DFT results

Task: estimate the DFT-PBE result for Zn2TeS [P-4m2].
Answer: average electron effective mass 0.11 m0

Task: estimate the SevenNet-l3i5 (machine-learned potential) result for Mg3O2Se [P-3m1].
Answer: average volume per atom 13.4 A^3/atom

Q: What does SevenNet-l3i5 (machine-learned potential) give for ordered LaAl0.5Ga0.5O3 [P4/mmm] (1:1 superlattice)?
A: The average volume per atom is 11.5 A^3/atom.

Task: estimate the PBE0@PBE result for a 2D sheet of indium monosulfide (180°-twisted bilayer with S in the hollow position).
Answer: calculated minimum direct band gap 2.738 eV